| crystal | symmetry | case | functional | result |
|---|---|---|---|---|
| NaBaVF6 | P312 | -0.5% (0001) biaxial strain | DFT (LDA) | calculated band-gap energy 0.00 eV |
| strontium zirconium trioxide (SrZrO3) | Cmcm | strained +3.6% in shear between [100] and [001] | DFT-HSE06 | calculated band-gap energy 5.06 eV |
| K2BrI | P4/mmm | - | DFT (LDA) | volume 36.5 Å^3/atom |
| EuLiP | P63/mmc | - | DFT-PBEsol | volume 19.3 Å^3/atom |
| YSc2AlN4 | Pmmm | - | DFT-HSE06 | calculated direct band gap 1.359 eV |
| Cr2GaN | P63/mmc | - | DFT-PBEsol | E_form -0.43 eV per atom |
| CdBr3 | C2 | - | DFT-PBEsol | volume 35.4 Å^3/atom |
| MnFeCo3Pd3 | P4mm | with the lattice vectors of MnFeCo3Ni3 | DFT-PBEsol | calculated band-gap energy 0.00 eV |